Simulation summary

We ran r2SCAN+rVV10 on monoclinic Bi1 Ge2 Se3 Y6 [C2/m] and found that its spectral width of the hyperbolic regime is 0.00 eV and its mean imaginary dielectric constant ε₂ due to interband transitions at wavelengths of 800 to 2500 nm is 4.5.
When NaOCN [R3m] is calculated with DFT-r2SCAN, the linear pressure coefficient of Eg is 48.5 meV/GPa, the calculated bandgap volume deformation potential αV is -1.32 eV, the calculated direct band gap deformation potential ∂Eg,dir/∂ln V is -1.44 eV and the bulk modulus under hydrostatic loading is 27.1 GPa.
When rhombohedral Ir3 Mg2 Ti2 [R-3m] is calculated with DFT-r2SCAN, the Ti 3d partial density of states at the Fermi level per eV per Ti atom is 0.85 and the Ir 5d partial density of states at the Fermi level per eV per Ir atom is 0.28.
We ran DFT-r2SCAN on rhombohedral Mg2 Ni3 Zn1 [R-3m] and found that its avg. Bader charge (Mg) is 1.58 e, its avg. Bader charge (Ni) is -0.93 e and its avg. Bader charge (Zn) is -0.36 e.
We ran r2SCAN+rVV10 on orthorhombic Ag2 Cl4 Cs1 Tl1 [I222] and found that its electric field gradient Vzz at Cs is 2.60 ×10²¹ V/m², its cesium electric field gradient (EFG) asymmetry parameter is 0.54, its magnitude of e²qQ/h at the Cs site is 0.215 MHz, its frequency of the uppermost Cs NQR line is 0.045 MHz, its electric field gradient Vzz at Tl is -3.29 ×10²¹ V/m² and its thallium electric field gradient (EFG) asymmetry parameter is 0.03.
When tetragonal Ga2 Sc3 [P4/mbm] is calculated with DFT-r2SCAN, the real part ε1 of the complex permittivity for 633 nm light is -6.1 and the imaginary part of the relative permittivity at 633 nm is 11.
We ran DFT-r2SCAN on rhombohedral Ba1 Ir2 Ni1 [R3m] and found that its g(EF) is 0.65 per eV per atom.
We ran DFT-r2SCAN on orthorhombic Al1 Pd2 Sr2 [Fdd2] and found that its magnitude of e²qQ/h at the Al site is 6.70 MHz and its frequency of the uppermost Al NQR line is 1.92 MHz.
When triclinic C4 N5 S3 [P-1] is calculated with r2SCAN+rVV10, the ratio of bulk to shear moduli (K/G) is 1.61, the P-wave velocity VP is 3.72 km/s, the transverse speed of sound is 2.17 km/s, the Debye-averaged speed of sound is 2.40 km/s, the TD is 300 K and the minimum lattice thermal conductivity is 0.79 W/m·K.
We ran DFT-r2SCAN on MgAg3ZnAl [Cmcm] and found that its real part ε1 of the complex permittivity for 633 nm light is -16 and its imaginary part of the relative permittivity at 633 nm is 19.
When orthorhombic Ca2 In2 Y1 [Pnma] is calculated with DFT-r2SCAN, the avg. Bader charge (Ca) is 1.23 e, the avg. Bader charge (Y) is 1.41 e and the avg. Bader charge (In) is -1.93 e.
We ran DFT-r2SCAN on tetragonal Cu3 Fe1 Ni4 [I4/mmm] and found that its imaginary part of the interband dielectric function at 3 eV is 11 and its imaginary part of the interband dielectric function at 5 eV is 5.8.